Simulation summary

Formula & Space group & Case & Method & Remark & Result \\
\hline
AsBGa$_3$N$_3$ & Cm, #8 & at 9 GPa & r2SCAN meta-GGA & - & mean density of states in a window of roughly ±0.2 eV centred on E$_F$ 0.099 states/eV per atom \\
YbIn2O4 & C2/m & - & AK13 & - & orientationally averaged effective hole mass (harmonic average) 2.241 mₑ \\
FeS$_5$TeV$_2$ & Cm, #8 & - & r2SCAN meta-GGA & - & magnetization M 0.22 μB per atom \\
AlIr$_3$Pd$_3$Pt & C2/c, #15 & on the lattice of Ni3PtPd3Al & HSE06 hybrid DFT & - & mean density of states in a window of roughly ±0.4 eV centred on E$_F$ 0.606 states/eV per atom \\
CoAsO4 & P2/m & - & rev-vdW-DF2 & - & orientationally averaged effective hole mass (harmonic average) 3.698 mₑ; Hill shear modulus 52.48 GPa; E$_{Hill}$ 128.7 GPa; Poisson's ratio (Hill) 0.226 \\
FeB-type GeZr & - & - & DFT-LDA & - & mean density of states in a window of roughly ±0.2 eV centred on E$_F$ 0.254 states/eV per atom \\
AgAl$_5$NiRh & P3m1, #156 & at 4 GPa & GGA-PBEsol & - & mean density of states in a window of roughly ±0.2 eV centred on E$_F$ 0.223 states/eV per atom \\
CdHgMg$_4$Se$_6$ & P1, #1 & - & HSE06 hybrid DFT & - & calculated direct band gap 2.479 eV \\
MoNb$_6$Pd & Pmmm, #47 & - & vdW-DF3-opt2 & - & calculated VBM–CBM gap 0.00 eV \\
AlAsCsH & P3m1, #156 & +0.8% biaxial strain in the (0001) plane & r2SCAN meta-GGA & - & m$_e$* 0.20 mₑ \\
C14H12O8S4 & P-1 & -1% uniaxial strain along [001] & rVV10 & - & orientationally averaged effective hole mass (harmonic average) 2.087 mₑ; strain energy E$_s$ 0.099 meV per atom; uniaxial normal stress (compression negative) -0.239 GPa \\
GeO$_2$Zn & P4mm, #99 & - & DFT-LDA & doubtful: it includes the strain energy of another functional's geometry & formation energy per atom -1.26 eV atom⁻¹ \\
BeLi$_2$Se$_4$Sn & I$\bar{4}$, #82 & at 1 GPa & DFT-LDA & - & m$_e$* 0.28 mₑ \\
Al$_4$In$_2$N$_3$Sb$_3$ & P3m1, #156 & - & N12 & - & formation energy per atom -0.15 eV atom⁻¹ \\
Ac$_2$Cl$_2$SeTe & P$\bar{3}$m1, #164 & - & HSE06 hybrid DFT & - & calculated direct band gap 1.653 eV; Hill shear modulus 8.36 GPa; E$_{Hill}$ 23.77 GPa; single-crystal elastic constant C11 82.09 GPa; single-crystal elastic constant C12 78.76 GPa; single-crystal elastic constant C13 36.02 GPa \\
HfI$_2$Se & R3m, #160 & - & GLLB-SC & - & m$_e$* 1.87 mₑ \\